Simulation summary

Au2InAl2Sn (P4/nmm) by DFT (r2SCAN) -> average volume per atom 21.0 A^3/atom
RbKBiNbO₆ (Pc) by DFT (r2SCAN) -> net spin moment 0.00 μB/atom
AgTaF8 (Pbcn) by r2SCAN+rVV10 -> E_form -2.54 eV atom⁻¹
TiMnCo (Cmcm), (112) surface by DFT (r2SCAN) -> E_vac − EF 3.73 eV
Lu₂Be₂SiO₇ (P4̄2₁m) by DD-r2SCANH with spin-orbit coupling -> difference between the lowest direct and fundamental band gaps (E_dir − Eg) in DD-r2SCANH 0.00 eV
hollandite-type KMn₄O₈ by DFT-PBEsol -> bulk modulus B 161 GPa
Ca₈GaGe₃ (Pm3̄m) by DFT-PBEsol -> bulk modulus B 35 GPa
Ta₄Ga₂C₃ (P6₃/mmc) by DFT (r2SCAN) -> net spin moment 0.00 μB/atom
Mn₂Cr(BO₃)₃ (C2/c) by hybrid DFT (HSE06) -> E_form -2.27 eV atom⁻¹
AgCu9Be5Si5Te20 (I-4), (122) surface by r2SCAN+rVV10 (remark: may be polar) -> specific surface energy 0.56 J m-2
W₈N₁₂H (Cm), spin polarisation off by DFT (r2SCAN) -> average volume per atom 10.4 A^3/atom
TaNbO₅ (Pnma) by r2SCANh -> average volume per atom 17.7 A^3/atom
TlNi₂S₂ (I4/mmm) by DFT (r2SCAN) -> net spin moment 0.00 μB/atom
Mg₂ZrTe₄ (Cmmm) by r2SCAN+rVV10 -> net spin moment 0.00 μB/atom
TiVO4(OH) (Cc) by r2SCAN+U+rVV10 -> net spin moment 0.00 μB/atom
BiScS₃ (Pnma), neutral vacant S site by HSE06+D3 -> change in total supercell magnetisation on introducing a vacancy 0.00 μB